β-silicon nitride, Sb replacing Si, charge 0, spin 1/2, about Cs symmetry, nucleus: N with 2 Si at 1.67 to 1.70 Å and 1 Sb at 2.03 Å, 2.03 Å from the atom with the most spin, mean of 2 alike by r2SCAN on HSE06 geometries (remark: this charge is never the stable one; in a test radical the isotropic part was over 25% off the all-electron value) -> isotropic hyperfine parameter A_iso of ¹⁴N 78.6 MHz, axial part b of the ¹⁴N hyperfine interaction (A∥ = a_iso + 2b) 11.3 MHz
sinoite (disilicon dinitride oxide), Ge replacing Si, charge -1, spin 1/2, about C1 symmetry, nucleus: N with 2 Si at 1.69 to 1.70 Å and 1 Ge at 1.89 Å, 1.89 Å from the atom with the most spin by PBEsol on HSE06 geometries (remark: this charge is never the stable one) -> isotropic hyperfine parameter A_iso of ¹⁴N 27.5 MHz, axial part b of the ¹⁴N hyperfine interaction (A∥ = a_iso + 2b) 2.09 MHz, quadrupolar coupling constant CQ for nitrogen-14 -2.25 MHz, Voronoi spin population of the atom 0.050 electrons
ZrSiO4 (zirconium orthosilicate) (space group I4_1/amd, tetragonal), N replacing O, charge 0, spin 1/2, about Cs symmetry, nucleus: N with 1 Si at 1.71 Å and 2 Zr at 2.19 to 2.28 Å, part of the defect and with the most spin by PBEsol on HSE06 geometries -> isotropic hyperfine parameter A_iso of ¹⁴N 16.4 MHz, axial part b of the ¹⁴N hyperfine interaction (A∥ = a_iso + 2b) 34.6 MHz, quadrupolar coupling constant CQ for nitrogen-14 5.54 MHz, Voronoi spin population of the atom 0.784 electrons
wurtzite AlN (space group P63mc), interstitial C, charge 0, spin 1, about Cs symmetry, nucleus: N with 4 Al at 1.88 to 1.92 Å, 2.9 Å from the atom with the most spin by DD-PBE0 on HSE06 geometries (remark: the ground state is unsure) -> isotropic hyperfine parameter A_iso of ¹⁴N 7.74 MHz, axial part b of the ¹⁴N hyperfine interaction (A∥ = a_iso + 2b) 1.14 MHz, quadrupolar coupling constant CQ for nitrogen-14 0.15 MHz, Voronoi spin population of the atom 0.046 electrons
alpha-aluminum oxide (space group R-3c, rhombohedral), C replacing O next to N replacing O, charge 0, spin 1/2, about C1 symmetry, nucleus: N with 1 C at 1.54 Å and 3 Al at 1.84 to 1.95 Å, part of the defect, 1.54 Å from the atom with the most spin by DD-PBE0 on HSE06 geometries -> isotropic hyperfine parameter A_iso of ¹⁴N 1.04 MHz, axial part b of the ¹⁴N hyperfine interaction (A∥ = a_iso + 2b) 4.75 MHz, quadrupolar coupling constant CQ for nitrogen-14 4.18 MHz, Voronoi spin population of the atom 0.075 electrons
wurtzite gallium(III) nitride, Sb replacing Ga, charge +1, spin 1/2, about C3v symmetry, nucleus: N with 3 Ga at 1.96 Å and 1 Sb at 2.12 Å, with the most spin by HSE06 -> isotropic hyperfine parameter A_iso of ¹⁴N 88.7 MHz, axial part b of the ¹⁴N hyperfine interaction (A∥ = a_iso + 2b) 10.4 MHz, quadrupolar coupling constant CQ for nitrogen-14 0.75 MHz, EFG asymmetry (Vxx − Vyy)/Vzz 0.00, Voronoi spin population of the atom 0.207 electrons, local s-channel spin population (PAW-sphere projection) 0.030 electrons
h-BN (space group P63/mmc), vacancy of B next to interstitial H, at the measured lattice, charge 0, spin 1, about C2v symmetry, nucleus: N with 3 B at 1.44 to 1.45 Å, 2.36 Å from the atom with the most spin, mean of 2 alike, the lower in isotropic coupling's size of 2 such by r2SCAN on HSE06 geometries (remark: in a test radical the isotropic part was over 25% off the all-electron value) -> isotropic hyperfine parameter A_iso of ¹⁴N 7.24 MHz, axial part b of the ¹⁴N hyperfine interaction (A∥ = a_iso + 2b) 1.65 MHz
monoclinic HfO2 (space group P21/c), interstitial N next to interstitial N, charge +1, spin 1/2, about C1 symmetry, nucleus: N with 1 N at 1.31 Å, 1 O at 1.44 Å and 3 Hf at 2.31 to 2.64 Å, part of the defect, 1.31 Å from the atom with the most spin by HSE06 (remark: this charge is never the stable one) -> isotropic hyperfine parameter A_iso of ¹⁴N 21.3 MHz, axial part b of the ¹⁴N hyperfine interaction (A∥ = a_iso + 2b) 17.5 MHz, quadrupolar coupling constant CQ for nitrogen-14 5.67 MHz, EFG asymmetry (Vxx − Vyy)/Vzz 0.45, Voronoi spin population of the atom 0.285 electrons, local s-channel spin population (PAW-sphere projection) 0.010 electrons